Simulation summary

At the rMS-RPBEl level, scandium monogermanide in P2₁/m, no. 11 shows an electronic DOS in a window of about ±0.4 eV centered on the Fermi energy of 0.489 states/eV per atom.